Computed values

r2SCAN+rVV10 gives Cs₃KAg₂As₂ in Pm a formation energy of -0.48 eV per atom.
r²SCAN predicts that Ca3Zn2Ga9 in Immm has an imaginary dielectric function ε_2 (interband only) at 3 eV of 18 and an imaginary dielectric function ε_2 (interband only) at 5 eV of 5.3.
r²SCAN gives Y2Ga3Si in Pmm2 a bulk modulus K of 88 GPa.
r2SCAN+U gives Ca₂NpO₅ in C2/c a calculated band-gap energy of 2.76 eV.
r²SCAN predicts that YCu2Zn2 in P4/nmm has a ρ × λ (worst axis) of 15.1 ×10⁻¹⁶ Ω m².
r2SCAN+U predicts that Na₂RaU₂O₇ in I4/mmm has an average Bader charge of Na of 0.87 e, an average Bader charge of Ra of 1.63 e, an average Bader charge of U of 2.80 e and an average Bader charge of O of -1.28 e.
r²SCAN gives NaLa2RhO6 in P21/c a μ_0M_s of 0.18 T.
r²SCAN gives In₃Sn in I4/mmm a CIE L* of 95, a CIELAB a* (+ red, − green) of 0.00, a CIELAB yellow-blue coordinate b* of 0.00 and a CIELAB chroma C* of 0.00.
r²SCAN gives ZrCoIrGa in F4̄3m a net spin moment of 0.00 Bohr magnetons per atom.
r²SCAN gives TaVWMo in F4̄3m a ħω_p of 7.44 eV, a Fermi velocity v_F (rms) of 6.15 ×10⁵ m/s and a figure of merit ρ_0λ of 6.27 ×10⁻¹⁶ Ω m².
r²SCAN gives NbMnNi₆ in P4/mmm a volume-normalized absorption cross section of a small nanosphere in water (400–700 nm) of 8.9 μm²/μm³ and a volume-normalized absorption cross section of a small nanosphere in water (700–1350 nm) of 2.6 μm²/μm³.
r2SCAN shifted to the HSE06 gap predicts that Rb₂PmPuO₆ in Fm3̄m (remark: 4f levels left out) has a static refractive index n(0) of 2.14, a high-frequency dielectric constant of 4.58, a n at 589 nm of 2.27, a V_d of 10, a photon energy hν at the 1 per micron onset of direct absorption of 3.23 eV and a calculated absorption edge offset above E_g of 0.02 eV.
r2SCAN+rVV10 gives Tl₃PbCl₅ in P4₁ an average volume of thallium atoms by Bader partitioning of 29.5 Å^3, an average volume of lead atoms by Bader partitioning of 23.0 Å^3 and an average volume of chlorine atoms by Bader partitioning of 29.0 Å^3.
r2SCAN+rVV10 predicts that Cs₃NaNp₂S₆ in C2/m has a magnitude of the spin contribution to the neptunium magnetic moment in the presence of SOC of 2.76 μ_B.
r²SCAN predicts that Sr₂PdZn₃Sn₄ in P4̄m2 has a reflectance (λ = 450 nm) of 55 %, a reflectance (λ = 550 nm) of 53 %, a reflectance (λ = 633 nm) of 49 % and a reflectance (λ = 650 nm) of 49 %.
HSE gives CdSe₆Br₂ in C2/m a calculated band-gap energy of 2.10 eV.
r²SCAN gives CaZn in Pnma a 3d-projected local density of states at the Fermi level per eV per calcium atom of 0.65 and a 3d-projected local density of states at the Fermi level per eV per zinc atom of 0.005.
r²SCAN predicts that Sr2Pt in Pnnm has an EFG tensor eigenvalue V_zz for Sr of 5.19 ×10²¹ V/m², an EFG asymmetry parameter η at the Sr site of 0.63, a modulus of the strontium nuclear quadrupole coupling e²Qq/h of 38.3 MHz and a highest pure quadrupole resonance frequency of strontium of 6.17 MHz.
r2SCAN+rVV10 predicts that Ga₂SeS in P3̄m1 has a distance to the convex hull of 11 meV atom⁻¹, an atomisation energy per atom of 3.67 eV per atom and a crystal density of 4.51 g cm⁻³.
r²SCAN predicts that PdTeSe in Pmn2₁ has a 4d-projected local density of states at the Fermi level per eV per palladium atom of 0.43, a 5s-projected local density of states at the Fermi level per eV per tellurium atom of 0.024, a 5p-projected local density of states at the Fermi level per eV per tellurium atom of 0.49 and a 4p-projected local density of states at the Fermi level per eV per selenium atom of 0.31.
r²SCAN predicts that Sr₂Pt₇Al₁₂ in P6̄ has an average volume of strontium atoms by Bader partitioning of 17.5 Å^3, an average volume of platinum atoms by Bader partitioning of 34.3 Å^3 and an average volume of aluminum atoms by Bader partitioning of 7.3 Å^3.
r2SCAN+rVV10 predicts that the 119Sn Mössbauer spectrum of NaAgSnBr₆ in P312 has a δ_IS (Sn, rel. to CaSnO₃ or SnO₂) of 1.08 mm/s and a Mössbauer quadrupole splitting of tin of 0.00 mm/s.
r²SCAN predicts that ZrCuGeAs in P4/nmm has a 4d-projected local density of states at the Fermi level per eV per zirconium atom of 0.38, a 3d-projected local density of states at the Fermi level per eV per copper atom of 0.075, a 4s-projected local density of states at the Fermi level per eV per germanium atom of 0.007, a 4p-projected local density of states at the Fermi level per eV per germanium atom of 0.24, a 4s-projected local density of states at the Fermi level per eV per arsenic atom of 0.052 and a 4p-projected local density of states at the Fermi level per eV per arsenic atom of 0.19.
r²SCAN gives Sc₅MgCo₄ in P4/mmm an EFG tensor eigenvalue V_zz for Mg of -0.79 ×10²¹ V/m², an EFG asymmetry parameter η at the Mg site of 0.00, a modulus of the magnesium nuclear quadrupole coupling e²Qq/h of 3.81 MHz and a highest pure quadrupole resonance frequency of magnesium of 1.14 MHz.